Computed values

According to r2SCAN meta-GGA, a Ni5Zn2As(1 0 0) slab (I4/mmm, No. 139) (5.4 Å slab) has a mean nearest-neighbour distance of 2.411 angstrom, a separation of the film's two opposite outermost atomic planes of 3.905 angstrom and a minimum distance between any two atoms of 2.353 angstrom.

At the DFT (PBEsol) level, an AgTl2CrCl6(0 1 0) slab (C2/m, No. 12) (10.3 Å slab) shows a mean nearest-neighbour distance of 2.480 angstrom, a separation of the film's two opposite outermost atomic planes of 10.19 angstrom and a minimum distance between any two atoms of 2.284 angstrom.

At the DFT (PBEsol) level, a (110) surface slab of ZrTiCoPd (≈8-Å-thick layer with the outermost Co substituted by Ir, indices in the ordered crystal's lattice basis) shows a mean nearest-neighbour distance of 2.576 angstrom, a thickness excluding van der Waals radii of 6.557 angstrom and a distance from a substituent to the closest unsubstituted atom of the slab of 2.486 angstrom.

According to r2SCAN meta-GGA, the (110) surface of TiPd4 (I4/m) (8.7 Å film) has a mean nearest-neighbour distance of 2.669 angstrom, a separation of the film's two opposite outermost atomic planes of 7.594 angstrom and a minimum distance between any two atoms of 2.640 angstrom.

According to r2SCAN meta-GGA, a Hf2CN(1 1 0) slab (P4/nmm, No. 129) (4.6 Å slab) has a mean nearest-neighbour distance of 2.192 angstrom, a separation of the film's two opposite outermost atomic planes of 2.385 angstrom and a minimum distance between any two atoms of 2.134 angstrom.

At the r2SCAN meta-GGA level, an In2MnZr2Se6(1 1 0) slab (C2/m, No. 12) (10.9 Å slab) shows a mean nearest-neighbour distance of 2.638 angstrom, a separation of the film's two opposite outermost atomic planes of 10.71 angstrom and a minimum distance between any two atoms of 2.531 angstrom.

According to DFT (PBEsol), a Li6AsSb(11-20) slab (P-6m2, No. 187) (9.0 Å slab) has a mean nearest-neighbour distance of 2.575 angstrom, a separation of the film's two opposite outermost atomic planes of 7.243 angstrom and a minimum distance between any two atoms of 2.461 angstrom.

At the HSE06 hybrid DFT level, a MgCd2STe2(11-20) slab (P3m1, No. 156) (8.8 Å slab) shows a mean nearest-neighbour distance of 2.628 angstrom, a separation of the film's two opposite outermost atomic planes of 7.529 angstrom and a minimum distance between any two atoms of 2.472 angstrom.

At the HSE06 hybrid DFT level, the (110) surface of Ca4ZnO5 (I4) (10.4 Å film) shows a mean nearest-neighbour distance of 2.182 angstrom, a separation of the film's two opposite outermost atomic planes of 9.192 angstrom and a minimum distance between any two atoms of 2.035 angstrom.

At the HSE06 hybrid DFT level, a La2OSe2(1 0 0) slab (Cmc21, No. 36) (8.3 Å slab) shows a mean nearest-neighbour distance of 2.535 angstrom, a separation of the film's two opposite outermost atomic planes of 8.323 angstrom and a minimum distance between any two atoms of 2.146 angstrom.

According to r2SCAN meta-GGA, a PtFeO2(11-20) slab (R-3m, No. 166) (8.3 Å slab) has a mean nearest-neighbour distance of 1.958 angstrom, a separation of the film's two opposite outermost atomic planes of 7.343 angstrom and a minimum distance between any two atoms of 1.876 angstrom.

At the HSE06 hybrid DFT level, a BiGaO3(0 0 1) slab (Pcca, No. 54) (5.0 Å slab) shows a mean nearest-neighbour distance of 2.028 angstrom, a separation of the film's two opposite outermost atomic planes of 2.985 angstrom and a minimum distance between any two atoms of 1.917 angstrom.

At the r2SCAN meta-GGA level, a Zr3Fe2Rh(1 0 1) slab (P4/mmm, No. 123) (12.0 Å slab) shows a mean nearest-neighbour distance of 2.703 angstrom, a separation of the film's two opposite outermost atomic planes of 11.07 angstrom and a minimum distance between any two atoms of 2.637 angstrom.

According to DFT (PBEsol), the (010) surface of Al2AsSb (R-3m) (9.5 Å film) has a mean nearest-neighbour distance of 2.606 angstrom, a separation of the film's two opposite outermost atomic planes of 7.824 angstrom and a minimum distance between any two atoms of 2.519 angstrom.

According to HSE06 hybrid DFT, an InGaP2(1 1 0) slab (Pmc21, No. 26) (10.3 Å slab) has a mean nearest-neighbour distance of 2.377 angstrom, a separation of the film's two opposite outermost atomic planes of 8.526 angstrom and a minimum distance between any two atoms of 2.259 angstrom.

According to r2SCAN meta-GGA, the (100) surface of MgPd2As (Cmcm) (8.3 Å film) has a mean nearest-neighbour distance of 2.540 angstrom, a separation of the film's two opposite outermost atomic planes of 7.416 angstrom and a minimum distance between any two atoms of 2.438 angstrom.